First-principles data

We ran ωB97M-V without VV10//ωB97X-D3(BJ) on gaseous GaF3(OMe2) (name: (dimethyl ether)trifluorogallium) (remark: not checked against measurements) and found that its mean static electronic polarizability is 8.28 Å³.